DFT results

Formula, Space group, Theory, Result
SnAg₂Se₂, R-3m, r²SCAN, CIE 1976 lightness 73; color coordinate a* 0.00; CIE b* -4; C* 4
Cu₂Mg₂La, I4/mmm, r²SCAN, "bare plasma frequency ω_pl 5.31 eV; v_F,rms 5.93 ×10⁵ m/s; ρ_0 × λ 10.8 ×10⁻¹⁶ Ω m²; lowest plasma frequency ω_p 5.26 eV; largest principal value of ω_p 5.42 eV; ρλ along the most favorable axis 10.7 ×10⁻¹⁶ Ω m²"
UK₇S₆, R3, r²SCAN+rVV10, d_NN(U–S) 2.66 Å; d_NN(K–S) 3.02 Å
AgCu₃Sc₄, Pmmm, r²SCAN, "abs. cross section per particle volume (small sphere in water, 400–700 nm) 26 μm²/μm³; abs. cross section per particle volume (small sphere in water, 700–1350 nm) 9.5 μm²/μm³"
Sc₅SiO₅, C2/m, r²SCAN, width of the photon-energy range with hyperbolic dispersion 0.49 eV; ⟨ε_2^inter⟩ (800–2500 nm) 2.4
ZnP₃, Pmmn, r²SCAN, theoretical band gap 0.00 eV
OsNa₄O₅, I4, r²SCAN, formation enthalpy -1.55 eV per atom
Pt₄NiV₅, P4/mmm, r²SCAN, bulk modulus B_0 214 GPa
lanthanum indate, R-3c, r²SCAN, mean atoms-in-molecules (AIM) charge on La 2.14 e; mean atoms-in-molecules (AIM) charge on In 1.95 e; mean atoms-in-molecules (AIM) charge on O -1.36 e
antimony pentoxide, C2/c, r²SCAN, mean Sb Bader volume 9.0 Å3; mean O Bader volume 12.5 Å3
Sr4SbAsBr2, P2/m, r²SCAN+rVV10, effective mass of electrons 0.43 m_0
LiNpI6, P-31m, r²SCAN+rVV10, magnetization M 0.00 μB/atom
ReEuN₃, C2/c, r²SCAN, m_h* normal to the bc plane 15 m_0; hole effective mass along the b axis 16 m_0; hole effective mass along the c axis 41 m_0
C8H4Cu3IN8, C2/m, r²SCAN+rVV10, magnetization M 0.00 μB/atom
C₁₄H₂₄F₄N₄Ti, P-1, r²SCAN+rVV10 shifted to the HSE06 gap, refractive index at 589 nm at 27° to the c axis 1.58; n(589 nm) at 23° from the b axis 1.79; refractive index at 589 nm for light polarized at 53° to a 1.82
HgFrSbTe₃, P2₁/m, r²SCAN+rVV10, mean Fr Bader volume 44.2 Å3; mean Hg Bader volume 26.6 Å3; mean Sb Bader volume 25.3 Å3; mean Te Bader volume 43.5 Å3